First-principles data

* ScSb3Te6 (P-1, no. 2): r²SCAN+rVV10 magnetic moment 0.00 μB/atom
* TiIn2Sn (P-62m, no. 189): r2SCAN magnetic moment 0.00 μB/atom
* Sb2SiS6 (C2/c, no. 15): r2SCAN magnetic moment 0.00 μB/atom
* Al2RuVO6 (P63/mmc, no. 194): r²SCAN+U magnetic moment 0.00 μB/atom
* GeSi3 (Pmma): r2SCAN magnetic moment 0.00 μB/atom
* Ti2Ag (P-3m1, no. 164): r2SCAN (remark: the magnetic order is undecided) magnetic moment 0.00 μB/atom
* GaTi3O6 (P-1): r²SCAN+U magnetic moment 0.00 μB/atom
* Cu2Al2O5 (R-3m): r2SCAN (remark: the magnetic order is undecided) magnetic moment 0.22 μB/atom
* Ni5PtO8 (Immm, no. 71): r²SCAN+U magnetic moment 0.00 μB/atom
* TlAuSe2 (P4/mbm): optB86b-vdW magnetic moment 0.00 μB/atom
* Cr2W2O9 (C2/c, no. 15): r2SCAN magnetic moment 0.00 μB/atom
* Ru2VO6 (P21/c, no. 14): r²SCAN+U magnetic moment 0.00 μB/atom
* Mg2VSe4F (Pm, no. 6): r²SCAN+rVV10 (remark: the magnetic order is undecided) magnetic moment 0.22 μB/atom
* Ca3Ru (C2/m, no. 12): r2SCAN magnetic moment 0.00 μB/atom
* chalcopyrite AgAlSe2: r²SCAN+rVV10 magnetic moment 0.00 μB/atom
* MnFe2Pd (P4/mmm, no. 123): r2SCAN magnetic moment 2.50 μB/atom